DFT results

Within r2SCAN meta-GGA, a neutral Ag vacancy (4-fold site) in BaMg2Ag4Zn (space group R-3m) (32-atom cell, from the pure elements) is found to have a formation energy of 0.34 eV.

Within HSE06 hybrid DFT, a nanosheet of Ag2MoBr6 is found to have a density of states within about 0.4 eV of the Fermi level of 0.212 states/eV per atom, a spin polarisation near the Fermi level of 34.63 % and a largest spin moment on one atom of 1.730 μB.

Within PET-OMat-S (machine-learned potential), a (111)-oriented surface of YbPt3 (space group #221) (9.3 Å film) is found to have a surface energy of 1.45 J/m2.

Within r2SCAN meta-GGA, ordered PbZn0.5Hg0.5Te2 (space group #10) is found to have a volume of 30.2 Å³/atom.

A (010)-oriented surface of Hf3NbCN2 (space group #44) (6.8 Å film) was studied in DFT (PBEsol), where its surface energy equals 1.69 J/m2.

A (001)-oriented surface of Li9BiSb2 (space group #71) (13.9 Å film) was studied in TASK, where its electron affinity equals 1.53 eV.

VPdAu (space group #107) was studied in DFT (PBEsol), where its formation energy equals -0.16 eV/atom.

Within HSE06 hybrid DFT, a tin-for-indium substitution (next to 3 As and 1 Sb) in InAl2As2Sb (space group #6) (1 in 4) is found to have a calculated widest gap near the Fermi level of 0.475 eV and a calculated gap between filled and empty levels of 0.000 eV.